Formula & Space group & Case & Theory & Ionization potential (IP) [eV] \\
\hline
MgZnO2 & P-4m2 & (100) surface, 14.6 Å film & LDA & 5.8 \\
LaFI2 & - & Bi substituting for La in a sheet, 1 in 9 & HSEsol & 7.1 \\
(100) KGeNO surface & Pca2$_{1}$, No. 29 & 14.4 Å film & HISS+SOC & 6.0 \\
(010) AgCd$_{2}$GaSe$_{4}$ surface & Cm, No. 8 & 8.4 Å film & PBEsol+D3(BJ) & 5.4 \\